r²SCAN gives a ZrO₂/SiO₂/Si(001) stack (interface 1, the upper (001) face of Si against SiO2) (remark: one small model of the interface; the same calculation in HSE06 missed its lab check) a valence band discontinuity, Ev(Si) − Ev(amorphous SiO₂) of 3.37 eV and a conduction band offset (CBO) of amorphous SiO₂ relative to Si, positive if the amorphous SiO₂ CBM is higher of 2.23 eV. HSE06 on r2SCAN+rVV10 geometries gives 1L-WSe₂ on polar 1L-In₂S₃ (α-In₂Se₃ type) (2×2/√3×√3 stacking, 30° rotation, mismatch taken up by the polar layer, its sixfold-coordinated side facing WSe₂ and its dipole pointing away) (remark: not checked against measurements) a VBM energy difference ΔE_VBM (WSe₂ minus polar layer) of 2.046 eV, a valence band edge Ev of WSe₂ referenced to the vacuum level beneath the polar layer of -3.948 eV, a ΔEC (WSe₂ − polar layer) of 1.873 eV and an ECB of WSe₂ on the vacuum scale (zero in the vacuum beneath the polar layer) of -1.913 eV. r²SCAN gives a stack of La-doped HfO2/SiO2 on Si(001) (interface 1, the upper (001) face of Si against SiO2) (remark: one small model of the interface; the same calculation in HSE06 missed its lab check) a valence band discontinuity, Ev(Si) − Ev(amorphous SiO₂) of 3.33 eV and a conduction band offset (CBO) of amorphous SiO₂ relative to Si, positive if the amorphous SiO₂ CBM is higher of 2.28 eV. HSE06 on r2SCAN+rVV10 geometries predicts that 1L-SnS₂ on polar 1L-Ga₂Se₃ (α-In₂Se₃ type) (1×1 overlayer on a 1×1 polar substrate strained to fit, tetrahedral side up, substrate P↑ (toward SnS₂)) (remark: not checked against measurements; rough, as the gap is nearly or fully closed) has a VBM energy difference ΔE_VBM (SnS₂ minus polar layer) of -2.474 eV, a valence band edge Ev of SnS₂ referenced to the vacuum level beneath the polar layer of -8.802 eV, a ΔEC (SnS₂ − polar layer) of -1.740 eV and an ECB of SnS₂ on the vacuum scale (zero in the vacuum beneath the polar layer) of -6.324 eV. HISS gives a stack of nitrided SiO2 on Si0.75Ge0.25(110) strained to Si (the stack's interface 2) (remark: one small model of the interface; the same calculation in HSE06 missed its lab check) a VBO (VBM of Si₀.₇₅Ge₀.₂₅ minus VBM of amorphous SiO₂) of 4.42 eV and a conduction-band discontinuity ΔEc, amorphous SiO₂ minus Si₀.₇₅Ge₀.₂₅ of 2.96 eV. HISS predicts that a stack of SiO2 on 3C-SiC(001) (interface 2) (remark: one small model of the interface; the same calculation in HSE06 missed its lab check) has a valence band offset (VBM of 3C-SiC less that of amorphous SiO2) of 2.42 eV and a conduction band offset (CBM of amorphous SiO2 less that of 3C-SiC) of 3.37 eV. TASK gives the GeO₂/Ge(001) system (the stack's interface 2) (remark: one small model of the interface; the same calculation in HSE06 missed its lab check) a valence band discontinuity, Ev(Ge) − Ev(amorphous GeO₂) of 2.77 eV and a conduction band offset (CBO) of amorphous GeO₂ relative to Ge, positive if the amorphous GeO₂ CBM is higher of 1.73 eV. TASK predicts that a stack of SiO2 on Si(001) (model 2) (interface 1) (remark: one small model of the interface; the same calculation in HSE06 missed its lab check) has a valence band discontinuity, Ev(Si) − Ev(amorphous SiO₂) of 3.48 eV and a conduction band offset (CBO) of amorphous SiO₂ relative to Si, positive if the amorphous SiO₂ CBM is higher of 4.01 eV.